1. orthorhombic Cr3 Fe3 Ir2 N2 [Fmmm, orthorhombic]: DFT-PBEsol (remark: doubtful: the cell and its end members may not have kept one structure) enthalpy of mixing ΔH_mix from the Pm-3m end members Cr3IrN and Fe3IrN -23.48 meV/atom